DFT results

1. Na₂HgO₂ (I4/mmm, no. 139), +1.6% biaxial strain in the (001) plane: PBE (remark: without LO-TO splitting) ω_max(Γ) 600 cm⁻¹
2. Ti3W3Zn4 (Amm2): PET-OMAD-S (machine-learned potential) (remark: without LO-TO splitting) ω_max(Γ) 359 cm⁻¹
3. ScAl₃O₆ (R3, no. 146): SevenNet-0 (machine-learned potential) (remark: without LO-TO splitting) ω_max(Γ) 696 cm⁻¹
4. Fe₂PtNiB₂ (Fmm2, no. 42): PET-OMat-S (machine-learned potential) (remark: without LO-TO splitting) ω_max(Γ) 501 cm⁻¹